With vdW-DF2, we obtain for CdI2-type NiO$_{2}$ an energy relative to the I4/m structure of -47.61 meV/atom.